OH-terminated amorphous SiO₂ (4.1 OH nm⁻²), tricarbonyl(trimethylenemethane)ruthenium adsorbed on a full inhibitor layer of 1,3-dimethylimidazol-2-ylidene (bound by IMe + H* → C5H9N2*; 0.7 per nm²), 1.45 nm² supercell; r2SCAN+rVV10 (remark: one patch of a glass that a learned potential made; the slab has a lower form); shortest distance from the molecule's O to the surface's H 2.24 Å; height of the precursor's Ru above the undisturbed layer's top heavy atom 0.9 Å; net Bader charge of the adsorbed molecule 0.01 e
β-Si₃N₄(0001) surface with OH and NH densities of 6.0 and 6.0 nm⁻², respectively, tris(acetylacetonato)ruthenium adsorbed, 1.50 nm² supercell; r2SCAN+rVV10 (remark: a lower, reacted state exists; the slab has a lower form); shortest distance from the molecule's O to the surface's H 1.70 Å; net Bader charge of the adsorbed molecule 0.06 e